Calculated properties

Ir (Fm-3m), free-standing 3.11 nm thick (111) film, 14 atomic layers, with 7.8 H atoms/nm² adsorbed in an ordered layer on the top face / DFT-r2SCAN / DOS at EF per conductor atom 0.980 states/(eV atom)
amorphous In-Ga-Zn oxide (In:Ga:Zn = 1:1:2), In atom (neighbours O at 2.09, 2.15, 2.18, 2.25 and 2.28 Å; nearest metal Zn at 2.80 Å; 2.13 Å from the defect) at an O vacancy (charge +1; the missing O was bonded to 1 In, 1 Ga and 2 Zn; nearest metals Ga at 1.9 Å, Zn at 1.9 Å, In at 2.1 Å, Zn at 2.4 Å and In at 3.3 Å) / HSE06 on r2SCAN geometries (remark: not checked against measurements; a learned potential made the glass; it may ionize in a larger cell; this method's Ga and In couplings were 30 to 70% too small in two measured radicals; the isotropic part lacks core polarization; this form is never the stable one in HSE06) / isotropic hyperfine parameter a for In-115 221 MHz / A_min(¹¹⁵In) (hyperfine principal value of smallest magnitude) 199 MHz / ¹¹⁵In A-tensor principal value (middle by absolute value) 202 MHz / largest-magnitude principal value of the ¹¹⁵In hyperfine tensor 262 MHz
methyl-terminated amorphous SiO₂ with residual OH (2.8 Si-CH₃ and 1.4 OH per nm²), a model of SiOCH, reaction O-H* + RuCpEt(CO)2 → O-Ru(C5H5)(CO)2* + C2H6 (RuCpEt(CO)2 = dicarbonyl(cyclopentadienyl)(ethyl)ruthenium) at a full inhibitor layer of (dimethylamino)trimethylsilane (bound by SiMe3(NMe2) + H* → SiC3H9* + C2H7N; 0.7 per nm²), at a gas pressure of 10 Pa, in a 1.45 nm² simulation cell / transition-state theory on optB88-vdW//r2SCAN+rVV10 (remark: not checked against measurements; a higher saddle may lie on the way; an unconfirmed saddle; one patch of a glass that a learned potential made; the slab may have a lower form; with estimated vibrations) / log10 of the forward rate constant from the adsorbed state (s⁻¹) at 250 °C -13.1
single Ni atom on suspended monolayer h-BN with a B monovacancy, 2% biaxial tension applied, at the top of the penetration barrier / r2SCAN+rVV10 / atom-to-midplane distance of the sheet 0.00 Å / Bader charge of Ni 1.09 e / Hirshfeld magnetic moment of Ni 0.75 μ_B / spin moment of the whole cell (N↑ − N↓) 1 μ_B / closest Ni–N distance 1.71 Å / energy cost of deforming the sheet 0.77 eV
the aqueous cleavage of the In-As bond of InCl2(H2O)-AsH2 (a cluster model of InAs) by HF, 3 further explicit waters, etchant at 1 mol/L, a path on which the metal first binds the new group / ωB97M-V/SMD//B3LYP-D4 (remark: this method missed its lab check; the change with temperature is unreliable; the metal has fewer neighbors than in many solids, so may react far more easily than its film; the metal may hold too few waters; ωB97M-V's barriers on metals are below measured ones) / Gibbs free energy of activation ΔG‡ at 80 °C for the greatest climb from the reactants or any previously reached minimum 79.3 kJ mol⁻¹ / per-bond log10 TST rate (rate in s⁻¹) for 1 M etchant at T = 80 °C 1.1
gaseous Ga(NCO)2, name: bis(isocyanato)gallium / ωB97M-V//ωB97X-D3(BJ) / energy of the optimised cation relative to the vertically ionised molecule -1.17 eV / E(anion//anion) − E(anion//neutral) -0.72 eV
clean a-InGaZnO₄ slab, surface Ga atom (bonded to 3 O, and to N of the adsorbate; 1.8 Å below the adsorbate-free surface's top heavy atom; one of 2 alike) beside the adsorbed product of the step Ta(NMe2)5 → Ta(NMe2)4* + NMe2*, surface coverage 0.86 nm⁻² / HSE06 ΔSCF on r2SCAN+rVV10 geometries (remark: its lab check passed, but had no case like this; one small patch, and a learned potential made the glass; the product may have lower forms) / EB(Ga 2p3/2) − EB(substrate Ga 2p3/2) -0.20 eV
gas-phase reaction [Al(OMe)3]2 → 2 Al(OMe)3 / PBE0-D3(BJ) (remark: not checked against measurements) / ΔH_diss(298 K) 264.0 kJ mol⁻¹ / ΔS_rxn at 298 K and 1 bar 191 J/(mol K)
amorphous In-Ga-Zn-O (In:Ga:Zn = 2:3:1), O atom (neighbours Ga at 1.84 Å (which has 4 O), Ga at 1.85 Å (4 O), In at 2.16 Å (4 O); 2.43 Å from the defect) at an O vacancy (charge +1; the missing O was bonded to 2 In and 1 Ga; nearest metals In at 2.3 Å, In at 2.4 Å, Ga at 2.9 Å, In at 3.0 Å and Zn at 3.4 Å) / DFT-r2SCAN (remark: not checked against measurements; a learned potential made the glass; it may ionize in a larger cell; this form is never the stable one in HSE06) / ¹⁷O isotropic hyperfine coupling constant -115 MHz / principal ¹⁷O hyperfine coupling constant of smallest magnitude -108 MHz / principal ¹⁷O HFCC (middle in magnitude) -108 MHz / largest-magnitude principal value of the ¹⁷O hyperfine tensor -128 MHz
Mg and Hf co-doped wurtzite Al₀.₆₇Sc₀.₃₃N (4.17% and 4.17% of cation sites, respectively), σ = 0, single SQS configuration, Al₂₈Sc₁₆Hf₂Mg₂N₄₈ / r2SCAN+rVV10 / mean BEC of Al perpendicular to c 2.66 e / mean Z*33 of Al (3 ∥ c) 2.77 e / mean BEC of Sc perpendicular to c 2.99 e / mean Z*33 of Sc (3 ∥ c) 3.25 e / mean BEC of Hf perpendicular to c 3.59 e / mean Z*33 of Hf (3 ∥ c) 4.33 e
SiHF₂/Mo(321) adsorption system / r2SCAN+rVV10//rev-vdW-DF2 (remark: the same calculation in rev-vdW-DF2 missed its lab check) / formation energy relative to HF(g), SiH₄(g) and H₂(g) -5.00 eV
the reaction Ru(Me-amd)2(CO)2* + O* → Ru(CH3NC(CH2)NCH3)(Me-amd)(CO)2* + OH* on Ru(10-11), Me-amd: N,N'-dimethylacetamidinate / optB88-vdW//rev-vdW-DF2 (remark: this method puts whole depositions too far uphill) / reaction energy with each species adsorbed separately 0.23 eV
gas-phase reaction AlMe2(StBu) → AlMe2 + StBu / a collision-limit estimate on ωB97M(2)//PBE0-D3(BJ) (remark: not checked against measurements) / upper-limit estimate of log10(k∞ / s⁻¹) at T = 200 °C -24.0 / upper-limit estimate of log10(k∞ / s⁻¹) at T = 300 °C -16.5 / upper-limit estimate of log10(k∞ / s⁻¹) at T = 400 °C -11.2
gaseous HfCl3(OCH2CF3)⁺, doublet, rearranged, cation of: trichloro(2,2,2-trifluoroethoxo)hafnium / ωB97X-D3(BJ) / zero-point energy correction 1.393 eV
process e⁻ + SnO(OH)₂ → SnO(OH) + OH⁻ (dissociative attachment, gas phase) / r2SCAN-D4//ωB97X-D3(BJ) (remark: not checked against measurements) / thermochemical threshold at 0 K 1.25 eV
OH-terminated amorphous HfO₂ (6.7 OH nm⁻²), reaction O-H* + HfCp2Cl2 → O-Hf(C5H5)2Cl* + HCl (HfCp2Cl2 = dichlorobis(cyclopentadienyl)hafnium) at a full inhibitor layer of butanethiol (bound by BuSH + OH* → C4H9S* + H2O; 3.3 per nm²), in-plane cell area 1.19 nm² / HSE06-D3(BJ)//r2SCAN+rVV10 (remark: not checked against measurements; from a constrained structure, not a true saddle; one patch of a glass that a learned potential made; the products lie above the transition state; the top may be a constrained point on the way into the layer) / apparent barrier (transition state vs. separated reactants) 0.62 eV / increase in TS energy caused by the inhibitor, relative to the uninhibited surface, each at its best site 1.43 eV
single molybdenum adatom on Ta(110) whose surface layer is a quarter Sb / RPBE (remark: not checked against measurements; the adatom is metastable, as it's lower once it enters or rearranges the surface; it may sink or react before it hops; the adatom is partly embedded, or the surface buckles under it; the added element's arrangement is assumed) / ΔE_hop, easy direction 1.136 eV / exchange-mechanism migration barrier of the adatom at the surface 0.502 eV
the aqueous cleavage of the Si-O bond of Si(OSiH3)3-OSiH3 (a cluster model of SiO2) by F⁻, 3 further explicit waters, etchant at 1 mol/L, associative path / ωB97M-V/SMD//B3LYP-D4 (remark: this method missed its lab check) / ΔG(separated reactants → reactant complex) at 25 °C 45.6 kJ mol⁻¹ / Gibbs free energy of the intermediate (adduct) relative to the separated reactants at 25 °C 27.3 kJ mol⁻¹ / free energy of the second transition state (Si–O bond breaking) relative to the isolated reactants at 25 °C 79.2 kJ mol⁻¹ / free energy of the product complex with respect to the isolated reactants at 25 °C 36.6 kJ mol⁻¹
Si(111):H (one H per top Si atom) after 0.9 nm⁻² of the H is displaced by Br, 1.15 nm² slab cell / r2SCAN+rVV10 / average Bader charge, before surface modification, on surface Si atoms that receive 1 added Br 0.67 e / q_Si from Bader analysis, averaged over surface Si with 1 bonded added Br, after modification 0.45 e / average initial length of the Si–Si back bonds left unbroken by the modification, for surface Si atoms that bond to 1 added Br 2.346 Å / avg. Si-Si back bond length, modified surface, intact bonds, surface Si with 1 added Br 2.344 Å
otherwise H-passivated Si(001)-2×1 surface, reaction SiH3* → SiH* + H2(g) (elimination from an adsorbed fragment; the group's H leaves with one of its own H atoms) at the two atoms of one dimer (Ge-SiH3 and Ge-H), in-plane supercell area 2.36 nm² / HSE06-D3(BJ)//r2SCAN+rVV10 (remark: not checked against measurements; other bonds change too) / Eb,rev referenced to the adsorbed products 0.31 eV
hexagonal Ti (P6₃/mmc, no. 194), vacancy-trapped boron, exposed to B₂H₆ and H₂ at 1 bar each, equilibrium vacancy population, compound formation suppressed / RPBE on rescaled r2SCAN geometries (remark: not checked against measurements; beyond the dilute limit, so only a formal value) / log10 of the equilibrium concentration of dissolved B in atoms per host atom at 400 °C 0.0 / log10 of the equilibrium concentration of dissolved B in atoms per host atom at 800 °C 2.5
[PtCl(H₂O)₃]+ + Cl- = [PtCl₂(H₂O)₂] + H₂O (aqueous) / PBE0-D3(BJ)/SMD//B3LYP-D4 with 12 explicit outer waters (remark: the same calculation in ωB97M-V/SMD missed its lab check; the method's mean absolute error on like measurements is 2.2 log units) / decadic logarithm of the complexation constant at 25 °C 3.2
wurtzite Zn₀.₆₇Mg₀.₃₃O with 4.17% Li on the cation sublattice compensated by V_O on 2.08% of O sites, σ = 0, single SQS configuration, Zn₃₀Mg₁₆Li₂O₄₇ / r2SCAN+rVV10 / mean BEC of Zn perpendicular to c 1.98 e / mean Z*33 of Zn (3 ∥ c) 2.04 e / mean BEC of Mg perpendicular to c 1.88 e / mean Z*33 of Mg (3 ∥ c) 1.94 e / mean BEC of Li perpendicular to c 0.99 e / mean Z*33 of Li (3 ∥ c) 1.04 e
cubic CoSi₂ (cobalt silicide) (Fm3̄m, no. 225), interstitial Al atom / RPBE on r2SCAN geometries (remark: not checked against measurements) / heat of solution of Al from bulk aluminum 1.03 eV
amorphous In-Ga-Zn oxide (In:Ga:Zn = 1:3:6), O atom (bonded to 1 In and 2 Ga; 3.02 Å from the defect) at an O vacancy (charge 0; the missing O was bonded to 1 Ga and 2 Zn; nearest metals Zn at 1.6 Å, Ga at 1.6 Å, Zn at 2.2 Å, Zn at 2.6 Å and Ga at 3.3 Å) / DFT-r2SCAN (remark: such values missed their lab check; a learned potential made the glass) / C_Q (e²qQ/h) of ¹⁷O 4.77 MHz / η (EFG) 0.43
reaction Rh(EtCp)(cod)* + O* → Rh(cyclo[C(CHCH3)CHCHCHCH])(cod)* + OH* on Rh(111), cod: 1,5-cyclooctadiene / rev-vdW-DF2 (remark: the barrier may be too low, as DFT didn't follow the whole path) / r(C···H) of the scissile bond in the transition structure 1.49 Å / transition-state H–O distance for the bond being formed 1.10 Å / ν‡ (magnitude of the imaginary frequency, fixed slab) 645 1/cm / q_Bader(ads) at the TS -0.45 e / zero-point energy correction to the forward activation energy -0.16 eV
hydroxylated monoclinic ZrO2(-111), with 4.5 bridging OH per nm², tricarbonyl(trimethylenemethane)ruthenium adsorbed on a full inhibitor layer of aniline (bound by aniline + OH* → C6H6N* + H2O; 2.3 per nm²), less one molecule per cell,, 1.33 nm² cell / HSE06-D3(BJ)//r2SCAN+rVV10 (remark: not checked against measurements) / non-dissociative adsorption energy (negative if bound) -1.10 eV
Li2PtH2 (Immm), r2SCAN structure, axes a < b < c / LAK / areal ballistic conductance for transport normal to the (111) plane 0.351 ×10¹⁵ S/m²
the reaction CH2CH* → CH2* + CH* on Pt(111) / harmonic transition-state theory on RPBE//rev-vdW-DF2 / log10 of the forward rate constant in s⁻¹ at 200 °C -3.1 / log10 of the forward rate constant in s⁻¹ at 300 °C -0.2 / log10 of the forward rate constant in s⁻¹ at 400 °C 1.8 / 300 °C reverse rate constant per site at unit coverages, log10(k/s⁻¹) -1.0
polar Pca2₁ Hf₀.₅Zr₀.₅O₂ with cation-site fractions of 6.25% La and 6.25% Ta, (001) film, -2% biaxial strain, one Hf₁₄Zr₁₄La₂Ta₂O₆₄ SQS / DFT-PBEsol (remark: not checked against measurements) / unit-cell parameter a 5.158 Å / unit-cell parameter b 4.970 Å / c-axis lattice constant 5.167 Å
bond cleavage in gaseous TaF₃(NH₂)⁻ yielding TaF₂(NH₂)⁻ and a neutral F atom / ωB97M-V//ωB97X-D3(BJ) (remark: not checked against measurements) / 0 K dissociation energy 6.68 eV
amorphous In-Zn oxide (In:Zn = 2:1), O atom (bonded to 2 In and 2 Zn at 2.00 to 2.16 Å), defect-free, quenched sample 2 / HSE06 on r2SCAN geometries (remark: such values missed their lab check; a learned potential made the glass) / C_Q (e²qQ/h) of ¹⁷O -2.03 MHz